We ran DFT-r2SCAN on Nb diffusion via vacancies in V2AlC (vanadium aluminum carbide) (P63/mmc) (Al-site substitutional–vacancy pair, vacancy also on the Al site) and found that its magnetic moment of Nb (at the transition state) is 0 μB, its relaxation volume (at the transition state) is 2.2 Å³, its shortest Nb-V distance (at the transition state) is 2.47 Å and its shortest Nb-Al distance (at the transition state) is 2.58 Å.